## MgSiN2 (R3m)
DFT (PBEsol) results
formation energy: -0.92 eV atom⁻¹

## GeSc2Te4 (R3m)
r²SCAN+rVV10+SOC results
formation energy: -0.98 eV atom⁻¹

## Ni2AgGa (I4/mmm)
MS2 results
remark: doubtful: it includes the strain energy of another functional's geometry
formation energy: -0.07 eV atom⁻¹

## Ga3B3As4Sb2 (P3m1)
DFT (PBEsol) results
formation energy: 0.16 eV atom⁻¹

## Ba2SrPbTe2S2 (P2/m)
r2SCAN meta-GGA results
formation energy: -1.76 eV atom⁻¹

## ordered InTeBr0.5I0.5 (Cm)
rVV10 results
formation energy: -0.58 eV atom⁻¹

## ZrWS3Te (P3m1)
HSE06 hybrid DFT results
remark: doubtful: it includes the strain energy of another functional's geometry
formation energy: -0.79 eV atom⁻¹

## Rb2YScSe2S2 (P2/m)
SevenNet-0 (machine-learned potential) results
formation energy: -1.73 eV atom⁻¹

## Y2SiSe (P4/mmm)
HSE06 hybrid DFT results
remark: doubtful: it includes the strain energy of another functional's geometry
formation energy: -1.50 eV atom⁻¹

## Sr4SnSe5 (R-3m)
PET-MAD-S 1.6 (machine-learned potential) results
formation energy: -1.98 eV atom⁻¹

## BePbPAs (I212121)
PET-OMAD-S (machine-learned potential) results
formation energy: 0.01 eV atom⁻¹

## HfMoN (P4/nmm)
DFT-LDA results
formation energy: -1.46 eV atom⁻¹

## AgZn2GaO4 (I-42m)
LAK results
remark: doubtful: it includes the strain energy of another functional's geometry
formation energy: -1.61 eV atom⁻¹

## TaCuAl (P4/nmm)
rMS-RPBEl results
remark: doubtful: it includes the strain energy of another functional's geometry
formation energy: -0.07 eV atom⁻¹

## ordered Sn0.4Si0.1Ge0.5 (Cm)
BEEF-vdW results
formation energy: 0.07 eV atom⁻¹

## LaPdO4 (P-1)
HSE06 hybrid DFT results
remark: doubtful: the run may have ended in a false, metastable or unconverged electronic or spin state
formation energy: -1.46 eV atom⁻¹

## PdInNiSn2 (P3m1)
rMS-RPBEl results
formation energy: -0.26 eV atom⁻¹

## half-Heusler ZrCoSb (F-43m)
r2SCAN meta-GGA results
formation energy: -0.78 eV atom⁻¹

## ordered Ga0.5Al0.5As0.5Sb0.5 (Pmm2)
HSE06 hybrid DFT results
remark: doubtful: it includes the strain energy of another functional's geometry
formation energy: -0.37 eV atom⁻¹

## ZrCu5Sb (P4/mmm)
r2SCAN meta-GGA results
formation energy: 0.16 eV atom⁻¹

## InGaS3 (P63/mmc)
r2SCAN meta-GGA results
formation energy: -0.67 eV atom⁻¹

## K2CN2 (C2/m)
DFT-LDA results
remark: doubtful: it includes the strain energy of another functional's geometry
formation energy: -0.64 eV atom⁻¹

## Ta3CrMo2 (P4/mmm)
r²SCAN+rVV10 results
remark: doubtful: it includes the strain energy of another functional's geometry
formation energy: -0.07 eV atom⁻¹

## PtAg5 (Cmmm)
PET-OMat-S (machine-learned potential) results
formation energy: -0.01 eV atom⁻¹

## ZrIn2Ga (I4/mmm)
DFT-LDA results
formation energy: -0.41 eV atom⁻¹

## HfTa2Ru3 (P4/mmm)
DFT (PBEsol) results
formation energy: -0.43 eV atom⁻¹

## Cu2HgSnSTe3 (Cm)
DFT (PBEsol) results
formation energy: -0.16 eV atom⁻¹

## TiAuIn (F-43m)
DFT (PBEsol) results
formation energy: -0.32 eV atom⁻¹

## Ba2ZnIn (Fm-3m)
PET-OMAD-S (machine-learned potential) results
formation energy: -0.26 eV atom⁻¹

## Co2SnSi2 (P-3m1)
r2SCAN meta-GGA results
formation energy: -0.03 eV atom⁻¹

## CdPbO3 (R-3)
HSE06 hybrid DFT results
formation energy: -0.91 eV atom⁻¹

## KRbSrCd2S4 (Cm)
SG4 results
formation energy: -1.10 eV atom⁻¹